Computed values

Task: estimate the optB88-vdW result for ordered InGaSb<sub>0.25</sub>As<sub>0.75</sub>Bi (R3m) (remark: doubtful: it includes the strain energy of another functional's geometry).
Answer: formation energy from the elements -0.02 eV atom⁻¹

Q: What does HSE06@PBE give for a (0001)-oriented alpha-quartz germanium(IV) oxide surface (9.5 Å film)?
A: The IP is 9.55 eV.

Q: What does GGA-PBEsol give for a (100)-oriented CaFe<sub>2</sub>P<sub>2</sub> surface (I4/mmm) (7.6 Å film)?
A: The surface energy γ is 2.12 J/m^2.

Q: What does r²SCAN give for NbW<sub>3</sub>Se<sub>7</sub>S (Pm) (remark: doubtful: it includes the strain energy of another functional's geometry)?
A: The formation energy from the elements is -0.61 eV atom⁻¹.

Q: What does GGA-PBEsol give for a (100)-oriented MoReNi<sub>4</sub> surface (C2/m) (15.3 Å film)?
A: The D(E) averaged from about 0.2 eV below to about 0.2 eV above E<sub>F</sub> is 0.911 states/eV per atom.

Q: What does r²SCAN give for the point defect Pd<sub>Cu</sub> (site 2 of 2) in BaCu (P6<sub>3</sub>/mmc) (6.25% Pd) (remark: doubtful: the average over energy may be far from the value at the Fermi level itself, and can even change the other way)?
A: The D(E) averaged from about 0.4 eV below to about 0.4 eV above E<sub>F</sub> is 0.764 states/eV per atom.

Task: estimate the GGA-PBEsol result for the neutral point defect Vac<sub>N</sub> (site 1 of 8) in ordered In<sub>0.25</sub>Al<sub>0.75</sub>N (P3m1) (48-atom cell) (remark: doubtful: the moment doesn't fit the electron count, so bands are partly filled on this k-mesh).
Answer: net spin magnetization integrated over the cell 0.520 μ_B and maximum atom-resolved spin moment 0.021 μ_B

Q: What does r²SCAN give for the neutral point defect N<sub>i</sub> in Zr<sub>4</sub>CN<sub>3</sub> (C2/m) (32-atom cell)?
A: The D(E) averaged from about 0.4 eV below to about 0.4 eV above E<sub>F</sub> is 0.237 states/eV per atom.